| crystal | space group | case | functional | ionization energy [eV] |
|---|---|---|---|---|
| Cs3Rb3Bi2 | P3m1 | (11-20) surface, 6.4 Å film | HSE06 | 2.0 |
| Pb2CdS3 | No. 71 | (0 0 1) surface plane, 18.2 Å film | MGGAC | 4.7 |
| RbLuO2 | P63/mmc | (11-20) surface, 5.1 Å film | BEEF-vdW | 3.1 |
| BaPdSbO6 | No. 149 | (11-20) surface plane, 10.5 Å film | mBEEF | 7.2 |